Calculated properties

At the r²SCAN ΔSCF on r²SCAN+rVV10 geometries level, a Cl atom (in ClF2; bonded to 2 F, and to O of the surface) of reacted ClF3 (split into ClF2 (on O) and F (on Hf)) on fluorinated monoclinic HfO2(001), with 7.6 bridging F per nm² (coverage 0.95 per nm²) (remark: its lab check passed, but had no case like this; one of several forms of this termination; the surface is metastable, as it has a lower form; other products may be lower; less sure, as electrons probably drifted into a level that the hole pulls down) shows a core-level Cl 2p3/2 binding energy (from the vacuum level of the adsorbate-free surface, calibrated to one measured line) of 210.21 eV.